{"compound": "Ca1 Cu2 Mg3", "space_group": "P6/mmm, #191", "method": "r²SCAN", "hyperbolic bandwidth [eV]": 0.00, "average interband ε₂ between 800 and 2500 nm": 38}
{"compound": "Mg1 Mo3 S4", "space_group": "P-1, #2", "method": "r²SCAN", "calculated smallest direct band-gap energy Eg,dir [eV]": 1.44}
{"compound": "dibarium germanate", "space_group": "P2₁/c, #14", "method": "HSE06", "calculated smallest direct band-gap energy Eg,dir [eV]": 5.23, "calculated band gap in the presence of spin-orbit coupling [eV]": 5.17}
{"compound": "Ba3 I2 O5 W1", "space_group": "Cmcm, #63", "method": "r²SCAN", "distance to the convex hull [meV atom⁻¹]": 0.0, "energy of cohesion [eV atom⁻¹]": 5.53, "density [g cm⁻³]": 5.75, "formation energy per atom including spin-orbit coupling [eV atom⁻¹]": -2.718}
{"compound": "CuNiS2", "space_group": "P-4m2", "method": "r²SCAN", "avg. Bader vol. (Cu) [Å³]": 12.7, "avg. Bader vol. (Ni) [Å³]": 11.9, "avg. Bader vol. (S) [Å³]": 21.3}
{"compound": "Ir1 Pd1 Sn2 Sr1", "space_group": "P4/nmm, #129", "method": "r²SCAN", "remark": "metallic, and in good metals electrons carry most of the heat", "Pugh's ratio B/G": 2.43, "longitudinal sound velocity vL [km/s]": 4.00, "vt [km/s]": 2.06, "Debye velocity [km/s]": 2.31, "Debye temperature θD [K]": 243, "minimum lattice thermal conductivity [W m⁻¹ K⁻¹]": 0.57}
{"compound": "orthorhombic Gd₂TiO₅", "method": "r²SCAN", "effective mass of electrons [m0]": 2.60}
{"compound": "F9 Fr3 Hg2", "space_group": "P-3m1, #164", "method": "r²SCAN", "nearest-neighbour bond length d(Hg–F) [Å]": 2.12, "nearest-neighbour bond length d(Fr–F) [Å]": 3.15}